| Compound | Space group | System | Method | Remark | Result |
|---|---|---|---|---|---|
| NiAs-type IrSn | P63/mmc | Bi substituting for Ir, 8.33% Bi | DFT (r2SCAN) | - | lattice parameter along the a axis 4.113 Å; lattice constant c 5.541 Å; mean dopant-site bond length (CN = 8) 2.961 Å; relative change in volume per atom 4.567 % |
| Pd₃RuSc₄ | No. 123 | (110) facet, 9.1-Å-thick slab | DFT-PBEsol | - | surface energy 1.57 J m-2 |
| Ba₃Si₂As₄ | No. 15 | P_As defect (next to 2 Si), substitution level 1/16 | DFT (r2SCAN) | - | substitution energy -0.03 eV |
| AlRuBa₂O₆ | No. 166 | - | PBEsol+DMFT | not the ground state | largest local d moment surviving at long times in the paramagnet 2.315 Bohr magnetons; largest instantaneous d-shell magnetic moment 2.643 Bohr magnetons |
| Nb5Si3 | I4/mcm | Au substituting for Nb (11-fold site), 5% Au | DFT (r2SCAN) | - | D(E) averaged from about 0.4 eV below to about 0.4 eV above EF 0.392 states/eV per atom |
| ZnTi₂N | No. 194 | - | DFT (r2SCAN) | - | D(E) averaged from about 0.4 eV below to about 0.4 eV above EF 0.494 states/eV per atom |
| keithconnite (Pd₂₀Te₇) | - | S_Te defect (12-fold site), substitution level 1/14 | DFT (r2SCAN) | doubtful: it includes the strain energy of another functional's geometry | substitution energy 1.06 eV |
| Mg₂CaPAs | No. 156 | Caᵢ (q = 0) defect, 30-atom cell, chemical potentials of the pure elements | DFT-PBEsol | - | defect formation enthalpy ΔHf 1.74 eV |
| ScAgGe | P-6m2 | (11-20) surface, 6.5 Å film | DFT-PBEsol | - | D(E) averaged from about 0.2 eV below to about 0.2 eV above EF 0.645 states/eV per atom |
| Hf4ZrS8Te2 | - | sheet | optPBE-vdW | - | conduction band minimum below the vacuum level 5.18 eV |
| Sn₂Pd₆Sc | No. 189 | (101̄0) facet, 12.9-Å-thick slab | hybrid DFT (HSE06) | - | calculated electronic band gap 0.00 eV |
| Ni₃Co₄Ir | No. 156 | (112̄0) facet, 5.1-Å-thick slab | DFT (r2SCAN) | - | total magnetic moment per atom 1.39 μ_B/atom |
| AlIrBaO₆ | No. 149 | (112̄0) facet, 7.6-Å-thick slab | DFT-PBEsol | - | surface energy 0.76 J m-2 |
| GaIn₂P₂Sb | No. 44 | Ge_Ga defect, substitution level 1/5 | hybrid DFT (HSE06) | - | calculated maximum bandgap in the neighbourhood of the Fermi energy 0.832 eV; calculated HOMO-LUMO gap 0.000 eV |
| Al₄InAs₃Sb₂ | No. 5 | (100) facet, 9.4-Å-thick slab | HSEsol | - | calculated min. direct gap 1.306 eV |
| PbK₂SeTe | No. 11 | - | PET-OMAD-S (machine-learned potential) | - | bulk modulus K 13 GPa |